1. gas-phase dissociative ionization e⁻ + MoCl4(OEt) → MoCl4 + OEt⁺ (rearranged) + 2 e⁻: B2GP-PLYP-D3(BJ)//ωB97X-D3(BJ) (remark: not checked against measurements) thermochemical threshold at 0 K 8.85 eV